With r²SCAN, we obtain for O trapped at a vacancy of Ti in titanium silicocarbide (Ti$_{3}$SiC$_{2}$) [P6$_{3}$/mmc, No. 194] (lowest of the inequivalent Ti sites, O coordinated by 3 Ti, one Si atom relocated from its own site to an Ti site, vacancy formation included, O from H$_{2}$O releasing H$_{2}$, removed Ti referenced to the pure element) (remark: not checked against measurements) an E$_{sol}$ (no ZPE) of 3.28 eV and a solution energy E$_{sol}$ including zero-point energy of 3.06 eV.
Calculations on oxygen vacancy in amorphous mixed In–Ga oxide, metal ratio In:Ga = 1:1 (sample of 32 electron-trapping sites, Fermi energy at the conduction band edge) with HISS (remark: a learned potential made the glass; not checked against measurements) yield a percentage of sites whose stable charge state is +2 of 56 % and a percentage of sites whose stable charge state is 0 of 44 %.
Calculations on vacancy-assisted Ni migration in tantalum diboride (TaB$_{2}$) [P6/mmm, No. 191] (substitutional on the Ta site, paired with V_Ta) with r²SCAN (remark: this method missed its lab check; the ideal crystal is unstable in this method) yield an extrinsic diffusion activation energy (fixed vacancy concentration) of 4.91 eV.
With DD-RSH-CAM, we obtain for an Ag-for-Zr substitution in ordered Hf$_{0.5}$Zr$_{0.5}$O$_{2}$ [P2$_{1}$, No. 4] (chemically ordered alloy) a most positive stable charge of 1 e and a lowest stable charge state of -3 e.
Calculations on H$_{2}$O* dissociation into OH* + H* on the Ir(211) surface at an acac coverage of 1.6 nm⁻² (1.82 nm² cell, acac: acetylacetonate) with rev-vdW-DF2 (remark: this method missed its lab check on clean surfaces' barriers; the layer has a lower arrangement that the search missed; counts from the reactant's rearranged layer; the top may be too high, as its layer is in a higher form than the reactant's; the search may have missed a lower arrangement of the layer; any barrier to entering the layer is left out) yield an E$_{a}$,app (from the gas-phase reactant) of -0.05 eV.
Calculations on an O atom (bonded to 3 Ga; 3.09 Å from the defect) at interstitial H (charge +1; as a hydroxyl; nearest metals Ga at 2.3 Å, Ga at 2.5 Å, Ga at 2.6 Å, In at 2.8 Å and In at 2.9 Å) in a-In-Ga-O (cation ratio In:Ga = 1:2) with LAK on r2SCAN geometries (remark: such values missed their lab check; a learned potential made the glass) yield a ¹⁷O NMR quadrupolar coupling parameter C_Q of 4.99 MHz.
Calculations on the product complex of the gas-phase ligand exchange Sc(N(CH3)2)3 + Zn(C2H5)2 → Sc(N(CH3)2)2(C2H5) + Zn(N(CH3)2)(C2H5) (singlet) with ωB97X-D3(BJ) yield an entropy minus the summed entropies of the isolated reactants, all at 1 bar and 298 K of -189.8 J/(mol K), an internuclear distance R(Sc–C) of the additional bond between the two reactant fragments of 2.73 Å, a Mayer bond order of the extra scandium–carbon bond connecting the two reactant fragments of 0.17, an internuclear distance R(N–Zn) of the additional bond between the two reactant fragments of 2.05 Å, a Mayer bond order of the extra nitrogen–zinc bond connecting the two reactant fragments of 0.44 and a Σq_Hirshfeld (atoms of reactant 1) of 0.01 e.
With RPBE on rescaled PBEsol geometries, we obtain for the step along [1-12] on the (110) surface of metallic rhodium (Rh) [Fm$\bar{3}$m, No. 225] (vicinal model: unreconstructed (5 3 $\bar{1}$), single-height steps, terrace width = 4.4 Å) (remark: the same calculation in r2SCAN+rVV10 missed its lab check) a step energy per repeat unit along the edge of 262 meV and a step line energy of 55.5 meV/Å.
With transition-state theory on rev-vdW-DF2//r2SCAN+rVV10, we obtain for the etch step CH3Cl(g) → CH3 (on 1 Al) + Cl (on 1 Al) (CH3Cl breaking its C-Cl bond) on bare Al(111) (1.10 nm² cell) (remark: not checked against measurements) a log10 of the reaction rate per free site (s⁻¹) from the gas at 1 Torr and 25 °C of -1.8, a log10 of the reaction rate per free site (s⁻¹) from the gas at 1 Torr and 250 °C of 0.7, a log10 of the reaction rate per free site (s⁻¹) from the gas at 1 Torr and 600 °C of 2.2, a log10 of the first-order rate constant in s⁻¹ for reaction of the adsorbed reactant at 25 °C of 4.3, a log10 of the first-order rate constant in s⁻¹ for reaction of the adsorbed reactant at 250 °C of 8.1 and a log10 of the first-order rate constant in s⁻¹ for reaction of the adsorbed reactant at 600 °C of 10.3.
With r2SCAN+rVV10 on rev-vdW-DF2 geometries, we obtain for an ordered monolayer of the phosphonic acid C12H24F3O3P (R-PO(OH)2 → RPO3H* + H*, R = 12,12,12-trifluorododecyl, H* on a surface anion) on bare (10$\bar{1}$0) surface of AlN (remark: this kind of calculation missed its lab check; at one density or more, protons moved, so the layer isn't quite the equation's product; at one density or more, the molecules pull a cation off the surface, and may etch it) a packing density with the lowest energy per molecule among 2.59, 3.24 and 4.32 of 3.24 molecules/nm².
Calculations on the product complex of the gas-phase protolysis Ni(acac)2 + HI → Ni(acac)I + Hacac (triplet; Hacac: acetylacetone (enol), acac: acetylacetonate) with ωB97M-V//ωB97X-D3(BJ) (remark: not checked against measurements; a ground state's spin is unsure) yield a relative enthalpy at 298 K (vs. separated reactants) of -81.1 kJ mol⁻¹.
Calculations on wurtzite ZnO with Fe replacing Zn at the 180° domain wall on (21$\bar{3}$0) (stepped IDB* (a kink each 2½ cells), propagating through movement of those kinks, net defect charge +1, one defect in each 89 Å² of wall) with HSE06 on r2SCAN+rVV10 geometries (remark: not checked against measurements; uncorrected for its images' field, which can attract the wall) yield a barrier to the wall stepping through the defect in the more favourable direction of 0.482 eV, a harder-direction activation barrier for a domain-wall step across the defect of 0.483 eV, an overall energy barrier for the domain wall to pass the defect, easier direction of 0.567 eV and an E$_{a}$ for domain-wall motion past the defect (overall, hard direction) of 0.568 eV.